ZnAlC (zinc aluminum carbide) [F-43m, #216] was studied in r2SCAN+SOC (remark: without LO-TO splitting), where its highest Γ-point phonon frequency equals 260 1/cm.

hcp copper was studied in MEAM (force field) (remark: without LO-TO splitting), where its highest Γ-point phonon frequency equals 219 1/cm.

cubic strontium hafnate [Pm-3m, #221] (at 5 GPa) was studied in PET-OMat-S (machine-learned potential) (remark: without LO-TO splitting), where its highest Γ-point phonon frequency equals 604 1/cm.

ordered Mo0.5W0.5S2 [P-6m2, #187] (+1% isotropic strain within the (0001) plane) was studied in PET-OMat-S+D3(BJ) (machine-learned potential) (remark: without LO-TO splitting), where its highest Γ-point phonon frequency equals 457 1/cm.